DFT results

At the rev-vdW-DF2 level, atomic hydrogen adsorbed on molybdenum (321) with boron preadsorbed at 16.2 atoms/nm² (1.11 nm² of surface per periodic cell) (remark: the search may have missed a lower arrangement of the layer) shows an adsorbate net charge from Bader charge analysis of -0.42 e, a work function change upon adsorption, ΔΦ of -0.01 eV and a highest harmonic wavenumber of the adsorbate of 1152 cm-1.

At the rev-vdW-DF2 level, atomic hydrogen adsorbed on ruthenium (10-15) with boron preadsorbed at 23.6 atoms/nm² (1.35 nm² of surface per periodic cell) (remark: the search may have missed a lower arrangement of the layer) shows an adsorbate net charge from Bader charge analysis of -0.50 e, a work function change upon adsorption, ΔΦ of -0.01 eV and a highest harmonic wavenumber of the adsorbate of 2414 cm-1.

According to rev-vdW-DF2, SiH$_3$CH$_3$ on Me-amd-precovered Co/Si-terminated CoSi(100) (3.2 Me-amd/nm²) (1.56 nm² cell, Me-amd: N,N'-dimethylacetamidinate) (remark: it may split as it lands; the layer has a lower arrangement that the search missed) has an adsorbate net charge from Bader charge analysis of -0.14 e, a work function change upon adsorption, ΔΦ of 0.12 eV and a highest harmonic wavenumber of the adsorbate of 3046 cm-1.

According to rev-vdW-DF2, Rh(acac)(CO)$_2$ on the H-precovered Rh(211) slab, 11.2 H nm⁻² (1.78 nm² cell, acac: acetylacetonate) has an adsorbate net charge from Bader charge analysis of -0.51 e, a work function change upon adsorption, ΔΦ of -0.41 eV and a highest harmonic wavenumber of the adsorbate of 3075 cm-1.

According to rev-vdW-DF2, HCOOH on the Ir(211) surface at a hexafluoroacetylacetonate precoverage of 1.6 nm⁻² (1.82 nm² cell, hfac: hexafluoroacetylacetonate) has an adsorbate net charge from Bader charge analysis of 0.06 e, a work function change upon adsorption, ΔΦ of -0.31 eV and a highest harmonic wavenumber of the adsorbate of 3049 cm-1.